Simulation summary

crystal; system; functional; remark; result
m-phase HfO2(001) on an amorphous SiO2 layer; "Hf atom (bonded to 5 O at 1.95 to 2.12 Å; 2.1 Å from the defect's centre; 1.7 Å into the monoclinic HfO2 from the interface) at an O vacancy (charge +2; 3.5 Å into the monoclinic HfO2 from the interface) in a stack"; PBEsol ΔSCF on HSE06 geometries; "atoms' shifts narrowly missed their lab check; one small model of the interface; atoms move off their sites; the defect has rebonded away from its first site; the frozen core made Hf's shifts 21% too large in test molecules"; "core-level Hf 4f binding-energy shift (relative to the same atom without the defect) 1.32 eV; initial-state part of the Hf 4f shift (relative to the same atom without the defect) 1.41 eV; final-state (screening) part of the Hf 4f shift (relative to the same atom without the defect) -0.09 eV"
amorphous Hf0.5Zr0.5O2/amorphous SiO2 heterostructure; "Hf atom (bonded to 6 O at 1.97 to 2.17 Å; 4.0 Å from the defect's centre; 3.3 Å into the amorphous Hf0.5Zr0.5O2 from the interface) at interstitial H (charge -1; 3.0 Å into the amorphous Hf0.5Zr0.5O2 from the interface) in a stack"; HSE06 ΔSCF; "atoms' shifts narrowly missed their lab check; one small model of the interface; the frozen core made Hf's shifts 21% too large in test molecules"; core-level Hf 4f binding-energy shift (relative to the same atom without the defect) -0.12 eV
amorphous HfO2 on amorphous Al2O3; "Hf atom (bonded to 1 H at 1.99 Å and 6 O at 2.09 to 2.20 Å; bonded to the added H; 1.4 Å into the amorphous HfO2 from the interface) at an O vacancy with added H (charge -1; 0.3 Å into the amorphous HfO2 from the interface) in a stack"; PBEsol ΔSCF on HSE06 geometries; "atoms' shifts narrowly missed their lab check; one small model of the interface; includes a wider rearrangement of the stack; the frozen core made Hf's shifts 21% too large in test molecules"; "core-level Hf 4f binding-energy shift (relative to the mean line inside the amorphous HfO2 without the defect) -0.29 eV; initial-state part of the Hf 4f shift (relative to the mean line inside the amorphous HfO2 without the defect) 0.04 eV; final-state (screening) part of the Hf 4f shift (relative to the mean line inside the amorphous HfO2 without the defect) -0.33 eV"